Calculated properties

According to r²SCAN, tin in place of an tungsten atom in amorphous W50Si20N30 (site-averaged) (remark: not checked against measurements; a learned potential made the glass; the glass settled further at some sites) has a substitutional formation energy referenced to bulk Sn and bulk W of 2.12 eV.
According to HSE06, the C_O–Ge_Al complex in corundum (Al2O3) (ground-state structure at each charge state q) (remark: the supercell may bias an open shell's anisotropy; not checked against measurements) has a strain derivative of the defect formation energy, dE_f/dε, for biaxial tension in the (001) plane, q = +1, E_F at the VBM of -75 meV/%, a strain derivative of the defect formation energy for uniaxial stress along [100] (tensile strain positive), charge state +1, E_F at the VBM, minimum over defect orientations of -39 meV/% and a maximum strain derivative of the defect formation energy over orientations, uniaxial tension along [100], charge state +1, Fermi level at the VBM of -12 meV/%.
At the HSE06 level, Pd_Y in rhombohedral YOF (each chemical potential set to the energy per atom of the pure element) (remark: a hybrid suits this metal reservoir poorly; not checked against measurements) shows a defect formation energy at mid-gap of 9.13 eV, a defect charge state q (E_F at midgap) of -1 e, a defect formation energy of the +1 charge state for E_F at the valence band edge of 9.53 eV, a defect formation energy of the 0 charge state for E_F at the valence band edge of 10.88 eV, a defect formation energy of the -1 charge state for E_F at the valence band edge of 12.45 eV and a defect formation energy of the -2 charge state for E_F at the valence band edge of 16.50 eV.
According to PBE0-D3(BJ) on r²SCAN+rVV10 geometries, the reaction Si-O + HCl → Si-Cl + H-O of one molecule with one Si-O bond in amorphous Zn2SiO4 (at one 1.65 Å bond picked as typical, with the attacked Si bonded to 4 O, and the leaving O to 1 Si and 2 Zn at angles of 117° and 134° to the bond) (remark: a learned potential made the glass; the molecule splits at another bond first; the attacked bond doesn't fully break) has a theoretical zone-center band gap of the reacted supercell of 4.81 eV.
According to HSE06-D3(BJ)//r²SCAN+rVV10, the reaction Hf(C2H5)4* → Hf vacancy + Hf(C2H5)4(g) at a top Hf atom (originally bonded to 6 F; already out on the surface, 6.3 Å from its lattice site) on fluorinated monoclinic HfO2(-111), with 18.3 F per nm² (in a rebuilt form of the surface, 1.31 nm² cell) (remark: not checked against measurements; includes a rearrangement of the surface; the surface has many rebuilt forms, and lower ones may exist; the surface is metastable, as it has a lower form) has an E_des(etch product) of 2.08 eV.
At the HSE06+D3(BJ)//r²SCAN+rVV10 level, a 4-atom Nb cluster on β-Si3N4(10-10) with 4.5 NH2 and 4.5 NH per nm² (lowest-lying isomer found, unreacted with the support) (remark: the same calculation in r2SCAN+rVV10 missed its lab check; rests on an intact structure that is metastable against reacting with the surface) shows a −E_form per atom of the adsorbed cluster, relative to isolated adatoms (positive = stable) of 1.98 eV, a cluster binding energy per atom with respect to atoms in vacuum (> 0 if bound) of 3.79 eV and an energy required to break up into separate 2- and 2-atom clusters on the surface of 2.74 eV.
According to r²SCAN+rVV10, a surface O atom (bonded to H and Ti, and to In of the adsorbate; donating an H bond to O; 0.1 Å below the adsorbate-free surface's top heavy atom) beside intact adsorbed InMe3 on hydroxylated anatase TiO2(001), with 4.7 terminal OH per nm² (coverage 0.78 per nm²) (remark: the real surface's full reconstruction is left out) has an oxygen–hydrogen bond length of 1.01 Å, an oxygen–titanium bond length of 1.81 Å, an O–In bond length to the adsorbate of 2.35 Å and a H···O distance as donor D in D–H···O of 1.51 Å.
At the r²SCAN molecular dynamics level, a recoiling P atom in GaP (space group F-43m) (bonded to 4 Ga, 144-atom cell at 0 K, kicked about 3° off [100], 52° from pointing at a bonded neighbour, on a line that passes 1.8 Å from the Ga atom 4.2 Å ahead) (remark: not checked against measurements) shows a stored energy E_stored of the relaxed displacement damage from a primary knock-on atom of 13.1 eV of 7.65 eV and a stored energy E_stored of the relaxed displacement damage from a primary knock-on atom of 14.3 eV of 7.66 eV.